According to HSE06 on r2SCAN geometries, an O atom (bonded to 1 In, 1 Ga and 2 Zn; 3.10 Å from the defect) at interstitial H (charge -1; as a hydroxyl; nearest metals Zn at 2.6 Å, Zn at 2.7 Å, Ga at 2.7 Å, In at 2.8 Å and Ga at 2.9 Å) in amorphous multicomponent oxide with In, Ga and Zn cations in a mole ratio of 1:3:2 (remark: such values missed their lab check; a learned potential made the glass; metals trap two of the electrons, and in HSE06 such forms are almost never as stable as charge +1; the sign means little, as η is near 1) has a nuclear quadrupole coupling constant C_Q of ¹⁷O of -2.33 MHz.

At the HSE06 on r2SCAN geometries level, an O atom (neighbours Ga at 1.79 Å (which has 4 O), Ga at 1.88 Å (4 O), Ga at 1.98 Å (3 O); 3.05 Å from the defect) at an O vacancy holding one H (charge -1; as H on metal; the missing O was bonded to 3 Ga; nearest metals Ga at 1.5 Å, Ga at 1.7 Å, Ga at 2.1 Å, Zn at 3.6 Å and Ga at 3.6 Å) in a-Ga-Zn-O (cation ratio Ga:Zn = 2:1) (remark: such values missed their lab check; a learned potential made the glass; metals trap two of the electrons) shows a nuclear quadrupole coupling constant C_Q of ¹⁷O of 5.84 MHz and an EFG asymmetry parameter η of 0.24.

At the RPBE on r2SCAN geometries level, dissolved Ti in Ta2C (P-3m1) (rich limits set by the pure elements or spontaneous vacancies, ignoring other compounds) (remark: the same calculation in r2SCAN missed its lab check) shows an activation energy for Ta-vacancy-mediated diffusion at equilibrium under Ta-rich conditions, referenced to the most stable site of 8.29 eV and a C-rich equilibrium activation enthalpy of diffusion via V_Ta, with its most stable site as the zero of energy of 7.30 eV.

At the transition-state theory on PBEsol level, an adsorbed Pd monomer at a type-B step (triangular microfacet) on Ru(0001) (remark: the same calculation in r2SCAN+rVV10 missed its lab check on barriers) shows an on-terrace surface-diffusion hopping rate per path at 25 °C of 6e+08 s⁻¹, an on-terrace surface-diffusion hopping rate per path at 100 °C of 3.1e+09 s⁻¹, an on-terrace surface-diffusion hopping rate per path at 250 °C of 2e+10 s⁻¹ and an on-terrace surface-diffusion hopping rate per path at 400 °C of 5.6e+10 s⁻¹.

According to r²SCAN, a Li-on-Hf substitution (Li_Hf) in ZrHfO4 (No. 2) (ordered alloy) (remark: this charge state isn't settled) has a net atomic charge of Li from Bader analysis, defect charge state +1 of 0.90 e, a net atomic charge of Li from Bader analysis, defect charge state -1 of 0.91 e and a net atomic charge of Li from Bader analysis, defect charge state -3 of 0.92 e.

At the optB88-vdW//rev-vdW-DF2 level, c-C(CH2CH3)CH2CH2CH2CH/Ir(100) (remark: the same calculation in rev-vdW-DF2 missed its lab check on binding energies) shows a free energy of adsorption with harmonic vibrational contributions at 200 °C and 10 Pa of -0.47 eV, a free energy of adsorption with harmonic vibrational contributions at 300 °C and 10 Pa of -0.18 eV and a free energy of adsorption with harmonic vibrational contributions at 400 °C and 10 Pa of 0.11 eV.

According to r²SCAN, the vacancy–Re complex (Va_S–Re_Mo) in molybdenite (MoS2) (No. 194) (2H phase, at the experimental lattice parameters, q = +1) (remark: such values missed their lab check, which had only other elements) has an initial-state S 2p core-level binding energy shift relative to the pristine crystal, averaged over 2 atoms at 4.0 Å from the defect center (lower value of 2 inequivalent site types at that distance) of 0.40 eV, an initial-state ΔE_B(S 2p) w.r.t. perfect crystal (one atom at r = 4.0 Å from defect center, higher-valued of 2 site types at this r) of 0.51 eV, a Mo 3d binding energy shift relative to defect-free bulk in the initial-state approximation (single atom 4.0 Å from the defect centre) of 0.40 eV and a Mo 3d binding energy shift relative to defect-free bulk in the initial-state approximation (single atom 4.1 Å from the defect centre) of 0.39 eV.

At the rev-vdW-DF2 level, Ru(CH3C(O)CHC(CH2)O) adsorbed on Al/Ru-terminated RuAl(110) (remark: this method missed its lab check) shows a formation energy referenced to solid Ru and gas-phase CH4, H2O and H2 of 5.09 eV.

According to GGA-PBEsol, the Ru4 cluster on a (101)-oriented α-cristobalite SiO2 substrate with NH2 at an areal density of 4.9 nm⁻² (putative global minimum, unreacted with the surface) (remark: the same calculation in r2SCAN+rVV10 missed its lab check; may include a change of the surface itself; an atom lies within the surface; includes the cost of raising sunken adatoms to the surface; rests on an intact structure that is metastable against reacting with the surface; the surface is metastable, as it has a lower form; the flat form isn't level) has an E_(N−1) + E_1 − E_N (adsorbed clusters and isolated adatom) of 1.83 eV.

At the transition-state theory with Eckart tunneling on ωB97M-V//ωB97X-D3(BJ) level, the gas-phase protolysis In(CH3)3 + (CH3)2NNH2 → In(CH3N(CH3)NH)(CH3)2 + CH4 (remark: this method missed its lab check on rates) shows a log10 k_HPL at 100 °C (k in cm³/molecule/s) of -23.9, a log10 k_HPL at 200 °C (k in cm³/molecule/s) of -22.3, a log10 k_HPL at 300 °C (k in cm³/molecule/s) of -21.1 and a log10 k_HPL at 400 °C (k in cm³/molecule/s) of -20.3.

According to r²SCAN, an O atom (bonded to 3 In and 1 Zn; 2.50 Å from the defect) at an O vacancy holding two H (charge +2; as one H on metal and a hydroxyl; the missing O was bonded to 1 In and 3 Zn; nearest metals In at 1.9 Å, Zn at 2.2 Å, Zn at 2.2 Å, Zn at 2.3 Å and In at 3.3 Å) in a-In-Zn-O (cation ratio In:Zn = 1:3) (remark: not checked against measurements; a learned potential made the glass; without the cell's charged background, about 0.2 eV higher per unit of positive charge; with the core hole its sign may differ) has a ΔE_B(O 1s, initial state) with respect to the pristine-film O average of 0.23 eV and an O 1s binding energy shift in the initial-state approximation, relative to the same atom without the defect of 0.30 eV.

At the rev-vdW-DF2 level, the band of the antisymmetric C-H stretch of CH3 bonded to three Mo (one mode per cell) at the reacting site after the step GaMe3 → GaMe2* + Me* on bare Mo(110) (1.1 nm² cell) (remark: not checked against measurements; the product may have lower forms) shows an out-of-plane IR intensity per cell of 0.0 km/mol.

According to finite-field PBEsol, those unreacted O-H bonds that were held in place (4 per cell) around the step O-H* + HfCp2Cl2 → O-Hf(C5H5)2Cl* + HCl on HfO2(-111) (monoclinic, hydroxylated, terminal OH 2.3/nm², bridging OH 2.3/nm²) (1.3 nm² per periodic cell) (remark: not checked against measurements; other bonds also changed, which the equation doesn't show; the product may have lower forms; each bond is taken as a local mode) has a total IR int. of their str. modes (after step, out-of-plane E-field) of 35 km/mol.

According to r2SCAN ΔSCF on r2SCAN+rVV10 geometries, a C atom (in C6H18HfN3; bonded to 3 H and N; one of 6 alike) of the adsorbed product of the step Hf(NMe2)4 → Hf(NMe2)3* + NMe2* on clean (100) surface of TiN (coverage = 0.86/nm2) (remark: not checked against measurements; the program warned about the relaxation's electronic state; the product may have lower forms) has an initial-state part of the C 1s shift (relative to C bonded to 3 H and N in gaseous Hf(NMe2)4, a mean over 8 such atoms, after adding the adsorbate-free surface's work function) of 0.55 eV.

At the PBEsol ΔSCF on r2SCAN+rVV10 geometries level, a surface Al atom (bonded to F and 3 N; 1.7 Å below the adsorbate-free surface's top heavy atom) beside intact adsorbed SiH4 on AlN(0001), with three F for every four top Al atoms (coverage 1.00 per nm²) (remark: its lab check passed, but had no case like this; the slab has an unscreened polarization field; the slab's own field lowers the top's lines by roughly 0.55 eV against the substrate's; its calibration, in a metal, may not carry over; a bond of the surface opens) shows an Al 2p3/2 core-level binding energy (CLBE, from the surface's pre-adsorption vacuum level, aligned to one measured peak) of 79.56 eV.

According to DD-PBE0, substitutional Cl on the O site in amorphous Ga-Zn-O (Ga:Zn = 1:2) (E_F = E_C, with ½Cl2 and ½O2 as reference states) (remark: a learned potential made the glass; not checked against measurements) has a formation energy spread (1σ) over sites at charge +1 of 0.37 eV.